Calculations on W on Ga's site in beta-Ga2O3 (C2/m) (charge +1, spin 1, on the Ga site with 6 O at a mean 2.00 Å, about C1 symmetry, nucleus: Ga with 6 O at 1.91 to 2.13 Å, 3.13 Å from the atom with the most spin) with r²SCAN on HSE06 geometries (remark: the isotropic part lacks core polarization; in a test radical the isotropic part was over 25% off the all-electron value) yield an isotropic ⁶⁹Ga hyperfine coupling a of 123 MHz and an axial ⁶⁹Ga hyperfine coupling b (A∥ = a + 2b) of 1.46 MHz. With r²SCAN on HSE06 geometries, we obtain for Ga at the Al position neighboring Mg at the Al position (Ga$_\text{Al}$–Mg$_\text{Al}$) in 2H-AlN (charge 0, spin 1/2, about Cs symmetry, nucleus: Ga with 4 N at 1.92 to 1.96 Å, part of the defect, 1.96 Å from the atom with the most spin) (remark: the isotropic part lacks core polarization; in a test radical the isotropic part was over 25% off the all-electron value) an isotropic ⁶⁹Ga hyperfine coupling a of -89.7 MHz and an axial ⁶⁹Ga hyperfine coupling b (A∥ = a + 2b) of 2.91 MHz. With PBEsol on HSE06 geometries, we obtain for Nb on Ga's site in wurtzite GaN (P63mc) (charge +1, spin 1/2, about C1 symmetry, nucleus: Ga with 4 N at 1.93 to 1.98 Å, 3.16 Å from the atom with the most spin) (remark: the isotropic part lacks core polarization) an isotropic ⁶⁹Ga hyperfine coupling a of 93.3 MHz and an axial ⁶⁹Ga hyperfine coupling b (A∥ = a + 2b) of 2.72 MHz. With PBEsol on HSE06 geometries, we obtain for O at the As position neighboring Si at the Ga position (O$_\text{As}$–Si$_\text{Ga}$) in zinc-blende GaAs (charge -1, spin 1/2, about Cs symmetry, nucleus: Ga with 4 As at 2.46 to 2.48 Å, 4.48 Å from the atom with the most spin, mean of 2 alike) (remark: this charge is never the stable one; not a gapped ground state in this method; the isotropic part lacks core polarization) an isotropic ⁶⁹Ga hyperfine coupling a of 124 MHz and an axial ⁶⁹Ga hyperfine coupling b (A∥ = a + 2b) of 3.74 MHz. Calculations on Ga at the Al position neighboring Ga at the Al position (Ga$_\text{Al}$–Ga$_\text{Al}$) in α-Al$_2$O$_3$ (charge +1, spin 1/2, about C1 symmetry, nucleus: Ga with 5 O at 1.84 to 2.04 Å, part of the defect, 2.39 Å from the atom with the most spin) with PBEsol on HSE06 geometries (remark: the isotropic part lacks core polarization) yield an isotropic ⁶⁹Ga hyperfine coupling a of -29.9 MHz and an axial ⁶⁹Ga hyperfine coupling b (A∥ = a + 2b) of 1.65 MHz. With PBEsol on HSE06 geometries, we obtain for O at the P position neighboring the Ga vacancy (O$_\text{P}$–V$_\text{Ga}$) in zinc-blende GaP (charge 0, spin 1, about C3v symmetry, nucleus: Ga with 4 P at 2.36 to 2.39 Å, 2.36 Å from the atom with the most spin, mean of 6 alike) (remark: the isotropic part lacks core polarization) an isotropic ⁶⁹Ga hyperfine coupling a of -0.53 MHz and an axial ⁶⁹Ga hyperfine coupling b (A∥ = a + 2b) of 3.19 MHz. With PBEsol on HSE06 geometries, we obtain for Li on Zn's site next to Li on Zn's site in InGaZnO4 (P2/m) (Ga and Zn ordered in rows, charge -1, spin 1/2, about Cs symmetry, nucleus: Ga with 5 O at 1.88 to 2.12 Å, 1.89 Å from the atom with the most spin) (remark: the isotropic part lacks core polarization) an isotropic ⁶⁹Ga hyperfine coupling a of -97.1 MHz and an axial ⁶⁹Ga hyperfine coupling b (A∥ = a + 2b) of -0.80 MHz.